crystal, space group, system, method, remark, magnetic moment [μB per atom]
Fe4WTa, #164, -, GAM, -, 1.61
HfVRuNi, P4mm, on the lattice of HfTiRuNi, r²SCAN, -, 0.50
RuLiC2O6, #148, -, r²SCAN, -, 0.10
FeMnGe, #59, at 8 gigapascals, HSE, -, 2.15
Co2FeB, #62, "biaxial ε_∥ = -1%, (100) plane", GGA-PBEsol, -, 1.10
RhRb3O4, #139, -, SCAN, "doubtful: the run may have ended in a false, metastable or unconverged electronic or spin state", 0.00
CrSCl, #156, at 2 gigapascals, rev-vdW-DF2, -, 1.00
Pt7Co, #139, "biaxial ε_∥ = +1.6%, (001) plane", r²SCAN+SOC, -, 0.46